First-principles data

YLuSi2O7 (C2) by PBEsol (remark: without LO-TO splitting) → highest zone-center phonon frequency 1073 cm⁻¹
tetragonal ordered Sr₀.₅Ca₀.₅TiO₃ (I4̄2m) by PBEsol (remark: without LO-TO splitting) → highest zone-center phonon frequency 815 cm⁻¹